Calculated properties

slab model of the tetragonal HfO2 (001) surface (P42/nmc, free-standing, 6 cation layers), indices referred to a 3.6 × 3.6 × 5.2 Å cell, 1 O adsorbed as peroxide per 25 Å² surface cell on each side; one-shot HSE06 on r2SCAN+rVV10 orbitals and geometries (remark: not checked against measurements; it may have no barrier to the lower form; only metastable; the k-mesh can miss a band edge); ionisation energy I measured to the upper of the slab's two vacuum levels 8.37 eV; depth of the valence band maximum below the lower of the two surface vacuum levels 8.26 eV; electron affinity of the surface with the higher vacuum level 2.53 eV; electron affinity of the surface with the lower vacuum level 2.43 eV; calculated band gap (counting any surface states) 5.83 eV
reduced-density amorphous InGaZnO4 (ρ = 5.24 g cm⁻³), O atom (bonded to 1 In, 1 Ga and 2 Zn; 3.55 Å from the defect) at an O vacancy (charge +2; the missing O was bonded to 1 Ga and 2 Zn; nearest metals Zn at 2.1 Å, Zn at 3.1 Å, Zn at 3.3 Å, Zn at 3.4 Å and In at 3.4 Å); LAK on r2SCAN geometries (remark: such values missed their lab check; a learned potential made the glass; includes a lasting rearrangement of the glass); nuclear quadrupole coupling constant C_Q of ¹⁷O 4.10 MHz
CH3C(C)CCH3(ads) → CH3C(C)CCH2(ads) + H(ads) on the Ru(0001) surface; RPBE//rev-vdW-DF2; transition-state energy relative to the adsorbed reactant 0.42 eV
hydrolytic cleavage of the Ge–F bond in Ge(OH)3-F in liquid water, 3 additional explicit water molecules, pure water, associative mechanism; ωB97M-V/C-PCM//B3LYP-D4 (remark: this method missed its lab check); largest free energy barrier at 25 °C measured from the reactants or any preceding minimum 41.9 kJ/mol; log10(k_Eyring/s⁻¹) per bond at 25 °C in pure water 5.5